Simulation summary

gas-phase ion-pair formation e⁻ + Co(CO)(NO)(CNMe) → Co(NO)(CNMe)⁻ + CO⁺ + e⁻, CNMe: methyl isocyanide by B2GP-PLYP-D3(BJ)//ωB97X-D3(BJ) (remark: not checked against measurements) -> thermochemical threshold Eth(0 K) 14.53 eV
ReCl2⁻ + O dissociation channel of electron attachment to an isolated ReOCl2 molecule by CCSD(T)//ωB97X-D3(BJ) (remark: not checked against measurements; some of this molecule's thresholds have a large triples correction) -> thermochemical threshold Eth(0 K) 4.21 eV